Calculated properties

## BiSeCl (Pnma)
LDA results
calculated direct band gap: 1.482 eV

## hexagonal ordered Ta0.4Nb0.6N (No. 187), neutral V_Nb (site 1 of 2), calculated in a cell of 40 atoms
PBEsol results
average outward breathing displacement of the defect's nearest neighbours: 0.077 Å
largest displacement of a host atom: 0.155 Å